DFT results

Q: What does r2SCAN + T-matrix and Boltzmann transport give for a Gd dopant on a Si site (GdSi) in 4H-carborundum (4H phase, silicon k position, q = -1, 1×10²⁶ defects/m³, no scattering by free electrons or holes) (remark: this method missed its lab check on dopants that give free carriers; the defect's scattering is probably a little low)?
A: The mean phonon-defect scattering rate from the force-constant change alone (2 THz) is 0.61 ns⁻¹, the mean phonon-defect scattering rate from the force-constant change alone (3 THz) is 3.8 ns⁻¹, the mean phonon-defect scattering rate from the force-constant change alone (4 THz) is 21 ns⁻¹, the mean phonon-defect scattering rate from the force-constant change alone (6 THz) is 350 ns⁻¹, the mean phonon-defect scattering rate from the force-constant change alone (8 THz) is 130 ns⁻¹ and the mean phonon-defect scattering rate from the force-constant change alone (12 THz) is 54 ns⁻¹.